DFT results

monoclinic ordered AgCl0.8Br0.2 (C2/m, No. 12), (001) plane strained biaxially by -3% / DFT-PBEsol / longest distance from Br to its first shell of neighbours 2.817 Å / strain normal to the (001) plane 4.632 %
ZnTe (P63mc) / SevenNet-l3i5 (machine-learned potential) / formation energy -0.5 eV per atom [lab value: ZnTe (F-43m): formation enthalpy = -119.3 kJ/mol (298 K)]
Mn2PI (R-3m), on the lattice of Mn2PBr / DFT-PBEsol / net magnetic moment 1.2 μB per atom
hexagonal close-packed Ta / PBE+SOC / density of states within about 0.2 eV of the Fermi level 1.339 states/eV per atom / mean Fermi velocity 4.552 10⁵ m/s